Task: estimate the PBE0 result for W_Hf–Mg_Hf in ordered Hf0.5Zr0.5O2 (Pc, no. 7) (alloy with ordered site occupancy) (remark: some electrons of Mg_Hf–W_Hf(-5) may be the host's own; Mg_Hf–W_Hf(-5) may not be converged; some electrons of Mg_Hf–W_Hf(-6) may be the host's own; Mg_Hf–W_Hf(-6) may not be converged).
Answer: charge-state transition level (5-/6-) referenced to the VBM 5.96 eV

Task: estimate the HSE result for Si on Hf's site next to a vacancy of O in HfSiO4 (I41/amd).
Answer: metastable charge-state transition level (2+/1+) referenced to the VBM 3.87 eV, metastable charge-state transition level (2+/1+) under the CBM 3.37 eV, metastable charge-state transition level (1+/0) referenced to the VBM 3.68 eV and metastable charge-state transition level (1+/0) under the CBM 3.56 eV

Task: estimate the r²SCAN+rVV10 with HSE06 band edges result for the point defect N_Se in BaCuScTe2Se (Cmcm, no. 63).
Answer: charge-state transition level (0/1-) referenced to the VBM 0.01 eV and charge-state transition level (0/1-) under the CBM 1.00 eV

Task: estimate the r²SCAN on a learned potential's paths result for oxygen vacancy (V_O) diffusion in Ba2InAlO5 (P6_3/mmc, no. 194) (ion charge: -2, path: the easiest that leads in all three directions).
Answer: activation energy for migration in all three dimensions 3.33 eV